ωB97X-D3(BJ) gives gaseous Ta(NtBu)(NMe2)⁺ (doublet, cation of: (tert-butylimido)(dimethylamido)tantalum) a center-to-ligand d_min(Ta–N) of 1.722 angstrom, a max. central atom-ligand distance d(Ta-N) of 1.893 angstrom and an angle between two Ta–N bonds of 103 degrees.